Calculated properties

| Crystal | Space group | System | Functional | Remark | Result |
|---|---|---|---|---|---|
| alpha-quartz SiO2 | P3221 | Zr on Si's site, net spin 0 μB at charge 0 and 1 μB at charge -1 | DD-r2SCAN | the same atoms are lower as another defect; from an extrapolated curve; such values missed their lab check | relaxation energy in charge state -1, from the equilibrium geometry of charge state 0 1.88 eV; HR factor, q = -1, starting at the q = 0 geometry 60 |
| β-N$_{4}$Si$_{3}$ | P6$_{3}$/m, hexagonal | N-site Se ($\mathrm{Se_{N}}$), 3-fold Si-coordinated N site, mean distance 1.74 Å, total magnetic moment 1 μB for q = -2 and 0 μB for q = -3 | DFT-r2SCAN | it has rearranged away from the named sites; one charge is never the lowest (negative U); such values missed their lab check | relaxation energy in charge state -2, from the equilibrium geometry of charge state -3 1.34 eV; relaxation energy in charge state -3, from the equilibrium geometry of charge state -2 1.01 eV |
| monoclinic HfO$_{2}$ | - | interstitial N atom ($\mathrm{N_{i}}$), total spin moment of 1 μB in the -2 charge state and 0 μB in the -3 charge state | DFT-r2SCAN | one charge is never the lowest (negative U); the same atoms are lower as another defect; such values missed their lab check | relaxation energy in charge state -2, from the equilibrium geometry of charge state -3 1.58 eV; HR factor, q = -2, starting at the q = -3 geometry 70; effective mode energy in charge state -2, one-dimensional -2/-3 configuration coordinate 20 meV; relaxation energy in charge state -3, from the equilibrium geometry of charge state -2 1.73 eV; HR factor, q = -3, starting at the q = -2 geometry 72; effective mode energy in charge state -3, one-dimensional -2/-3 configuration coordinate 21 meV |
| alpha-Al$_{2}$O$_{3}$ | R$\bar{3}$c, rhombohedral | Al-site Ru ($\mathrm{Ru_{Al}}$), total spin moment of 1 μB in the -4 charge state and 0 μB in the -5 charge state | DFT-HSE06 | one charge is never the lowest (negative U); an unsure charge correction; such values missed their lab check | relaxation energy in charge state -4, from the equilibrium geometry of charge state -5 1.30 eV; HR factor, q = -4, starting at the q = -5 geometry 23; effective mode energy in charge state -4, one-dimensional -4/-5 configuration coordinate 46 meV; relaxation energy in charge state -5, from the equilibrium geometry of charge state -4 1.32 eV; HR factor, q = -5, starting at the q = -4 geometry 23; effective mode energy in charge state -5, one-dimensional -4/-5 configuration coordinate 47 meV |